DFT results

At the r2SCAN level, interstitially incorporated La in amorphous Al2SiO5 (defect charge 0, energetically preferred site of each cell, arithmetic mean over cells) (remark: a learned potential made the glass; charge or spin leaves the guest in some cells) shows a Bader partial charge of lanthanum of 2.06 e and a total spin moment of the cell of 1 Bohr magnetons. According to r²SCAN+rVV10, a vacuum-separated HfO2 (001) slab containing 6 cation layers and constructed from the monoclinic structure (space group P21/c) (with 1 × (3 O → 2 N) substitution on each surface per 26 Å² cell) (remark: not checked against measurements) has an expansion (+) or contraction (−) of the 1–2 cation layer spacing relative to bulk (numbering starts at the outermost layer, both faces averaged) of -7.1 %, an expansion (+) or contraction (−) of the 2–3 cation layer spacing relative to bulk (numbering starts at the outermost layer, both faces averaged) of 0.3 % and an expansion (+) or contraction (−) of the 3–4 cation layer spacing relative to bulk (numbering starts at the outermost layer, both faces averaged) of 1.1 %. According to r²SCAN+rVV10, a surface O atom (bonded to Si, and to Si of the adsorbate; 0.7 Å below the adsorbate-free surface's top heavy atom; one of 3 alike) beside the adsorbed product of the step O-H* + (O)2Si(SiCl3)Cl* → (O)3Si(SiCl3)* + HCl (earlier: Si2Cl6 binds at O-H and loses Cl as HCl, then the grafted group loses Cl as HCl to another O-H; SiCl3 = trichlorosilyl) on a-SiO2 (4.1 OH/nm²) (coverage = 0.69/nm2) (remark: one small patch, and a learned potential made the glass; the surface is metastable, as it has a lower form; the product may have lower forms) has an oxygen–silicon bond length of 1.68 angstrom and an O(surface)-Si(adsorbate) bond distance of 1.66 angstrom. At the transition-state theory on ωB97M-V//r²SCAN+rVV10 with a CCSD(T) cluster correction level, the ligand transfer F* + BCl3 → Cl* + BFCl2, which hands Cl to a top Si atom (originally bonded to 3 N and 1 F) on β-Si3N4(0001) with 6.0 F and 6.0 NH per nm² (1.50 nm² cell) (remark: r2SCAN+rVV10 missed its lab check on barriers) shows a base-10 logarithm of the forward rate per unoccupied site in s⁻¹, from the gas at 1 Torr, 150 °C of -15.5, a base-10 logarithm of the forward rate per unoccupied site in s⁻¹, from the gas at 1 Torr, 250 °C of -12.3, a base-10 logarithm of the forward rate per unoccupied site in s⁻¹, from the gas at 1 Torr, 350 °C of -10.2, a log10 of the surface reaction rate constant in s⁻¹ at 150 °C, from the adsorbed state of -8.9, a log10 of the surface reaction rate constant in s⁻¹ at 250 °C, from the adsorbed state of -5.1 and a log10 of the surface reaction rate constant in s⁻¹ at 350 °C, from the adsorbed state of -2.4. At the r2SCAN level, Ir on Sc's site in L12 Al3Sc in Pm-3m (remark: not checked against measurements) shows a lowest principal elastic dipole moment (positive sign: defect expands the lattice) of -3.8 eV, a P2, elastic dipole tensor eigenvalue with P1 ≤ P2 ≤ P3 (positive for expansion) of -3.8 eV and a P1 (elastic dipole principal values ordered P1 ≥ P2 ≥ P3, positive for dilatation of the crystal) of 2.4 eV. At the PBE0-D3(BJ)//ωB97X-D3(BJ) level, the gas-phase silylation Ta(N(CH3)2)5 + SiH4 → Ta(N(CH3)2)4(SiH3) + HN(CH3)2 (remark: not checked against measurements) shows a singlet TS enthalpy relative to isolated reactants (T = 298 K) of 105.0 kJ mol⁻¹. According to LDA on rescaled PBEsol geometries, the N-ended (111) surface of TiN in Fm-3m (unreconstructed) (remark: not checked against measurements) has a surface energy per unit area (chemical potentials midway between the pure elements' limits) of 4.2 J m⁻². According to PBE0-D3(BJ)//ωB97X-D3(BJ), the gas-phase dissociative ionization e⁻ + Y(EtCp)3 → Y(EtCp)2⁺ (rearranged) + EtCp + 2 e⁻ (remark: not checked against measurements) has a thermochemical threshold at 0 K of 8.15 eV. At the r2SCAN level, a Ga atom (bonded to 4 O; 3.35 Å from the defect) at an O vacancy holding one H (charge -1; as H on metal; the missing O was bonded to 2 In and 1 Zn; nearest metals In at 1.9 Å, Zn at 2.2 Å, In at 2.2 Å, Ga at 3.3 Å and Ga at 3.6 Å) in amorphous form of InGaZnO4 (remark: such values missed their lab check; a learned potential made the glass; it may ionize in a larger cell; metals trap two of the electrons, and in HSE06 such forms are almost never as stable as charge +1; includes a lasting rearrangement of the glass) shows a ⁷¹Ga NMR quadrupolar coupling parameter C_Q of -11.4 MHz and a quadrupolar asymmetry of 0.70. At the PBEsol level, wurtzite GaN co-doped with Mg (8.33% of cation sites) and Si (8.33% of cation sites) ((0001) thin film under 0% biaxial strain, one quasirandom Ga40Mg4Si4N48 supercell) (remark: not checked against measurements) shows an a of 3.176 angstrom and a unit-cell edge c of 5.172 angstrom. According to a mean-field microkinetic model on optB88-vdW//rev-vdW-DF2 (worse than guessing on published processes), thermal ALD of TiAl on Al-terminated γ-TiAl(110) from TiCpCl3, then AlH(CH3)2 (doses: 10 Pa for 2 s then 100 Pa for 10 s, with 5 s purges) (remark: this model missed its lab check; the model has no sink for the precursor's carbon, so any that stays limits growth; no growth of TiAl, with solid C favoured; that may be false, as this functional puts deposition too far uphill; the co-reactant alone keeps depositing its own metal) has a net growth per cycle (GPC) of Al at 300 °C of 0.74 atoms/nm² and a net growth per cycle (GPC) of Ti at 300 °C of 0.00 atoms/nm². According to transition-state theory on optB88-vdW//r²SCAN+rVV10, dicarbonyl(methylcyclopentadienyl)(nitrosyl)molybdenum adsorbed on a full inhibitor layer of bis(dimethylamino)dimethylsilane (bound by SiMe2(NMe2)2 → SiC6H17N2* + ½ H2; 2.0 per nm²), less one molecule per cell, on clean molybdenum (110) surface (cell footprint 1.54 nm²) (remark: not checked against measurements; the adsorbed molecule has taken so much charge that it has all but reacted; with estimated vibrations) has an Arrhenius parameter Ea of molecular desorption at 250 °C of 6.01 eV, a log10(k_des/s⁻¹) for molecular desorption at 150 °C of -50.2, a log10(k_des/s⁻¹) for molecular desorption at 250 °C of -36.5 and a log10(k_des/s⁻¹) for molecular desorption at 350 °C of -27.2. At the B2GP-PLYP-D3(BJ)//ωB97X-D3(BJ) level, the gas-phase dissociative electron attachment e⁻ + SnCl3(NHMe) → SnCl2(NHMe) + Cl⁻ (remark: not checked against measurements) shows a thermochemical threshold at 0 K of -0.04 eV. At the PBE0-D3(BJ)//ωB97X-D3(BJ) level, the gas-phase dissociative electron attachment e⁻ + Si(OMe)3(OAc) → Si(OMe)2(OAc)⁻ (rearranged) + OCH3 (remark: not checked against measurements) shows a thermochemical threshold at 0 K of 3.21 eV. At the ωB97M-V//ωB97X-D3(BJ) level, the reaction GaH2(PH3)(g) + e⁻ → GaH(PH3)(g) + H⁻(g) (remark: not checked against measurements) shows a thermochemical threshold at 0 K of 1.06 eV. At the r²SCAN+rVV10 level, Cu/Pd(111) (single adatom) (remark: this method missed its lab check on barriers; the slab's magnetism may be an artefact) shows an activation energy for adatom hopping along the easiest direction of 0.127 eV. At the PBEsol level, wurtzite AlN co-doped with Zn (25% of cation sites) and Ti (25% of cation sites) (zero stress, one Al24Zn12Ti12N48 special quasirandom structure (SQS)) shows an open-circuit LA velocity along c, vL^D of 8.07 km/s. According to HSE06 on r²SCAN+rVV10 geometries, a free-standing (111) slab of polar orthorhombic (Pca21) ZrO2 with 3 cation layers (polar axis: c, adsorbed H2O: 4 per face, cell area: 46 Å²) (remark: not checked against measurements) has a bulk energy of the parent phase with respect to monoclinic P21/c bulk of 62.7 meV per cation. According to r²SCAN+rVV10, rutile TiO2 ((101) film strained 50% of the way to the lattice of WO2, space group P1) (remark: not checked against measurements; its symmetry isn't settled) has an elastic strain energy relative to the stress-free state of 38.5 meV per formula unit, a mean of the two in-plane principal stresses (tension taken as positive) of 7.5 GPa, an in-plane epitaxial strain applied through basal lattice constant a (positive for tension) of 3.31 % and a film in-plane strain set through cell parameter c (positive in tension) of -3.03 %. According to transition-state theory on rev-vdW-DF2//r²SCAN+rVV10, SnCl4 adsorbed on Si(110) at 1 ML H coverage (one H on every top-layer Si) (1.25 nm² surface unit cell, gas-phase pressure of 10 Pa) (remark: not checked against measurements) has a base-10 logarithm of the equilibrium fractional coverage of the intact adsorbate at 250 °C, without reactions of -9.6. At the r²SCAN ΔSCF on r²SCAN+rVV10 geometries level, a Cl atom (in Cl3W; bonded to W, and to Ru of the surface; one of 2 alike) of reacted WCl5 (split into Cl3W (on Ru) and 2 × Cl (on Ru)) on adsorbate-free Ru(0001) (coverage = 0.99/nm2) (remark: its lab check passed, but had no case like this; other products may be lower) shows an EB(Cl 2p3/2) (EF = 0, calibrated to one experimental line) of 198.62 eV. At the HSE06 level, C on Si's site near the interface of nitrided SiO2 on 4H-SiC(11-20) (2.3 Å into the 4H-SiC from interface 2, at a site bonded to 3 C + 1 N) (remark: one site in one model) shows a spin-only total magnetic moment of the supercell, charge state -2 of 0.00 Bohr magnetons, a shortest bond distance from the C atom, to a neighboring C, charge state -2 of 1.593 angstrom and an IAO partial charge on C (charge state -2) of -0.25 e. According to RPBE, a regular silicon–oxygen bond near the interface of amorphous SiO2 deposited on amorphous InGaZnO4 (model 2) (2.1 Å into the amorphous SiO2 from interface 1, total charge 0, reaction: Si-O + H2 → Si-H + H-O) (remark: one path at one site in one model; may include a change elsewhere in the stack; the reactants have a lower arrangement; not checked against measurements) has a formation energy of the initial state from the neutral site and gas-phase H2 of 0.55 eV. According to rev-vdW-DF2, the SiF adsorbate layer on the Si termination of C49-TiSi2(021) (axis convention a < c < b) (1.36 nm² of surface per periodic cell) (remark: not checked against measurements; at best metastable in rev-vdW-DF2) has a mean formation energy per adsorbate at 13.3 per nm², referenced to HF(g), SiH4(g) and H2(g) of -1.14 eV. At the r2SCAN level, substitutional Fe on the Al sublattice at an anti-phase boundary on (110) in IrAl in Pm-3m, No. 221 (R = 1/2[1-11], after in-plane sliding away from the ideal structure) (remark: not checked against measurements) shows a ΔE_seg (site adjacent to the fault plane, nearest position, negative = segregation favored) of 0.109 eV and a segregation energy at the lowest-energy site near the fault (negative = bound) of 0.036 eV. According to optB88-vdW//r²SCAN+rVV10, the reaction [C4H9S]* + MoO2Cl2 → Cl* + [C4H9S]MoO2Cl at a full inhibitor layer of butanethiol (bound by BuSH → C4H9S* + ½ H2; 6.1 per nm²) on clean cobalt (0001) surface (cell footprint 1.47 nm²) (remark: not checked against measurements) has a reaction energy with the products still adsorbed, referenced to the separated reactants of 0.96 eV. At the HSE06 on r²SCAN geometries level, an H atom (of a hydroxyl; nearest O at 0.971 and 2.23 Å; its O has Ga at 1.95 Å (which has 5 O), In at 2.09 Å (6 O), In at 2.49 Å (6 O)) at interstitial H (charge +1; as a hydroxyl; nearest metals Ga at 2.5 Å, Ga at 2.6 Å, In at 2.7 Å, In at 3.0 Å and In at 3.0 Å) in In-Ga-O in the amorphous phase (In:Ga at. ratio 1:1) (remark: such values missed their lab check, which had only other elements; a learned potential made the glass) shows a ²H quadrupole coupling constant C_Q of 0.277 MHz and a quadrupolar asymmetry of 0.06. According to HISS, H interstitial in amorphous In-Ga-Zn-O (In:Ga:Zn = 1:4:1) (model 5 (174 atoms/cell), Fermi level at EC, reservoir ½H2) (remark: a learned potential made the glass; not checked against measurements) has a defect formation energy at the lowest-energy site, q = +1 of -0.65 eV, a formation energy at the most stable site in charge state -1 (hydride only at charge -1) of 0.02 eV and a formation energy E_f at the most favorable site for OH with two neighboring trapped electrons at charge -1 of 0.07 eV. At the optB88-vdW//rev-vdW-DF2 level, the reaction Ru(tmm)(CO)* → Ru(tmm)* + CO* on Ru/Si-terminated CsCl-type RuSi(110) (tmm: trimethylenemethane) (remark: this method puts whole depositions too far uphill) shows a ΔEr (each adsorbed species calculated separately) of 0.27 eV. According to r²SCAN-D4//ωB97X-D3(BJ), the gas-phase silylation reaction Ga(CH3)3 + SiHCl3 → Ga(SiCl3)(CH3)2 + CH4 (remark: not checked against measurements) has a singlet TS enthalpy relative to isolated reactants (T = 298 K) of 103.7 kJ mol⁻¹. According to r²SCAN with half a core hole, an O atom (neighbours Ga at 1.87 Å (which has 4 O), Ga at 2.05 Å (5 O), In at 2.10 Å (5 O)) in In-Ga-O in the amorphous phase (In:Ga at. ratio 3:1) (quenched sample no. 2, free of defects, convolved with a 1 eV broadening function, energies calibrated on the observed peak of ZnO) (remark: not checked against measurements; a learned potential made the glass) has an O K-edge absorption cross section at the 1st of 3 peaks of 1.20 Mb, a X-ray absorption cross-section σ at the 2nd of 3 O K-edge peaks of 0.99 Mb and an O K-edge absorption cross section at the 3rd of 3 peaks of 0.49 Mb. According to r²SCAN-D4//ωB97X-D3(BJ), an intermediate of the gas-phase oxidative addition Ru(chd)(CO)2 + H2 → RuH2(chd)(CO)2 (singlet, with both the old and the new bonds; chd: 1,3-cyclohexadiene) (remark: not checked against measurements) has an enthalpy relative to the separated reactants at 298 K of -67.8 kJ mol⁻¹.